First-principles data

Task: estimate the MGGAC result for a neutral Sn vacancy in MgSnZn2O4 in Pmm2 (32-atom cell) (remark: doubtful).
Answer: total spin moment per cell 0.444 μB and maximum local spin moment 0.093 μB

Q: What does DFT-LDA give for neutral Mg on the Zr site (MgZr) in Mg2O4Zr in No. 227 (periodic cell with 28 atoms)?
A: The total spin moment per cell is 1.999 μB and the maximum local spin moment is 0.308 μB.

Q: What does DFT (PBEsol) give for Ra at the Rb position (RaRb) (5-fold site) in HO2RbS in No. 12 (1/8 substitution)?
A: The total spin moment per cell is 1 μB and the maximum local spin moment is 0.270 μB.

Q: What does AM05 give for Lu at the Zr position (LuZr) (site 1 of 2) in Ba2O8Zr3 in No. 12 (1/6 substitution)?
A: The total spin moment per cell is 0.998 μB and the maximum local spin moment is 0.112 μB.

Task: estimate the r2SCAN meta-GGA result for a neutral Sn vacancy (VSn) in MnO6SnY2 in No. 146 (periodic cell with 40 atoms).
Answer: total spin moment per cell 16 μB and maximum local spin moment 4.082 μB

Q: What does HSE06 hybrid DFT give for Cd substituting for La in rhombohedral LaGaO3 in R-3c (1 in 8) (remark: doubtful)?
A: The total spin moment per cell is 1 μB.

Task: estimate the AM05+U result for a neutral Mg vacancy (VMg) (site 1 of 2) in FeMg2O6Ru in No. 146 (periodic cell with 40 atoms) (remark: doubtful).
Answer: total spin moment per cell 10.01 μB and maximum local spin moment 4.107 μB

Task: estimate the r2SCAN+D3(BJ) result for Sn substituting for In (site 6 of 6) in In6Te2Se3S in P3m1 (1 in 18) (remark: doubtful).
Answer: total spin moment per cell 0.375 μB and maximum local spin moment 0.059 μB

Task: estimate the DFT-LDA result for Bi at the Ti position (BiTi) in ilmenite-type NiO3Ti (1/8 substitution) (remark: not the ground state; doubtful: the moment doesn't fit the electron count, so bands are partly filled on this k-mesh).
Answer: total spin moment per cell 15.18 μB and maximum local spin moment 1.441 μB

Task: estimate the r2SCAN meta-GGA result for P at the O position (PO) in pyrite-type O2Zn (1/32 substitution).
Answer: total spin moment per cell 1 μB and maximum local spin moment 0.112 μB

Q: What does r2SCAN meta-GGA give for a neutral Te self-interstitial (Te_i) in Ag2Mo3O16Te3 in No. 5 (periodic cell with 24 atoms)?
A: The total spin moment per cell is 4 μB.

Task: estimate the DFT (PBEsol) result for Ti6O11Cl in Cm (close pair) (remark: doubtful).
Answer: total spin moment per cell 0.229 μB and maximum local spin moment 0.049 μB

Q: What does DFT (PBEsol) give for a neutral Ba vacancy (VBa) (12-fold site) in Ba2CuO6Te in No. 12 (periodic cell with 40 atoms) (remark: doubtful: the moment doesn't fit the electron count, so bands are partly filled on this k-mesh)?
A: The total spin moment per cell is 3.76 μB and the maximum local spin moment is 0.763 μB.

Task: estimate the DFT (PBEsol) result for neutral Pb on the Se site (PbSe) (site 2 of 2) in ordered PbS0.25Se0.75 in No. 44 (periodic cell with 32 atoms) (remark: doubtful).
Answer: total spin moment per cell 0.254 μB and maximum local spin moment 0.045 μB

Q: What does HSE06 hybrid DFT give for a neutral H interstitial defect (H_i) in xieite (Cr2FeO4) (periodic cell with 42 atoms)?
A: The total spin moment per cell is 1 μB and the maximum local spin moment is 3.530 μB.

Q: What does DD-r2SCANH give for a neutral Gd vacancy (VGd) in GdKS2 in No. 166 (periodic cell with 28 atoms)?
A: The total spin moment per cell is 39 μB and the maximum local spin moment is 7.033 μB.